Crystal, Symmetry, Case, Method, Remark, Result
Hf3Rh5, Pbam, -, r2SCAN, -, elastic Debye temperature 303.5 K
orthorhombic LaTaO4, -, +3% [100] uniaxial strain, PBEsol, doubtful, hole mass (harmonic mean over directions) 2.415 m_e
WMoSeTe3, P3m1, -, r2SCAN+rVV10, -, energy of formation -0.3 eV per atom
W2NiPt, Pmmm, -, HSE06, -, density of states within about 0.4 eV of the Fermi level 0.512 states/eV per atom
Zr8In4GaSn3, I4/mmm, -, PET-OMat-S (machine-learned potential), -, energy of formation -0.4 eV per atom
RhCu2Al4, Cmmm, "+2% biaxial strain in (001), no Poisson relaxation", r2SCAN, -, "density of states within about 0.2 eV of the Fermi level 0.232 states/eV per atom; mean in-plane stress, positive in tension 6.379 GPa"
TiMoNiRu5, Pmm2, -, PET-OMat-S (machine-learned potential), without LO-TO splitting, top optical phonon 220 cm⁻¹
BaCu2Bi4, Cmmm, -, r2SCAN+D3(BJ), -, energy of formation -0.1 eV per atom
ScZrP2, P4/mmm, -, TPSS, -, density of states within about 0.2 eV of the Fermi level 0.336 states/eV per atom; mean Fermi velocity 7.167 10⁵ m/s
Sr2Ti2Sb2OF2, I4/mmm, +0.75% biaxial strain parallel to (001), r2SCAN, -, lowest optical phonon at the zone centre (negative if imaginary) 76.52 cm⁻¹
MgTiZn, P4/nmm, -, r2SCAN+rVV10, -, theoretical band gap 0.0 eV
Ni2GeS4, Fd-3m, "+3% biaxial strain in (001), no Poisson relaxation", PBEsol+DMFT, -, largest lasting moment of a d shell in the paramagnet 0.597 μB; largest instantaneous moment of a d shell 1.197 μB; mass enhancement of the quasiparticles 2.124